DFT results

| compound | symmetry | case | functional | computed electronic band gap [eV] |
|---|---|---|---|---|
| Ga2Se5 | I4/m | - | r2SCAN | 1.91 |
| tetragonal Ca1 Co1 P2 Rh1 | I-4m2 | - | HSE06 | 0.00 |
| tetragonal Bi1 Ni1 O4 | I41md | - | r2SCAN | 0.00 |
| orthorhombic Cs2 Pd1 Te2 | Pbam | - | HSE06 | 1.69 |
| rhombohedral ordered In0.25Al0.75P0.25As0.75(11-20) slab | R3m | 8.1 Å film | PBEsol | 1.15 |
| hexagonal C2 Ge1 V4 Zn1(11-20) slab | P-6m2 | 5.9 Å film | r2SCAN+rVV10 | 0.00 |
| monoclinic Br1 Ca1 I2 K1 | P21/m | - | HSE03 | 4.82 |
| Zn2AlIn2MnS8 | C2/m | - | HSE06 | 0.00 |
| Sc2Zn | I4/mmm | (100) surface, 8.1 Å film | r2SCAN | 0.00 |
| orthorhombic Pt5 Ti1 | Cmmm | - | HSE06 | 0.00 |
| orthorhombic Ga5 Ge1(010) slab | Cmmm | 6.0 Å film | HISS | 0.00 |
| tetragonal Mn1 N1 Si1 Y1 | P4/nmm | - | HSE06 | 0.00 |
| MgZn3C4N8 | R-3m | - | evGW0@r2SCAN | 4.27 |
| orthorhombic Au1 Ga2 In1 La1 | Imm2 | - | r2SCAN | 0.00 |
| Nb4VGe3 | I4/mcm | (100) surface, 10.0 Å film | HSE06 | 0.00 |
| tetragonal In4 Rh1(001) slab | P4/mmm | 12.0 Å film | WC | 0.00 |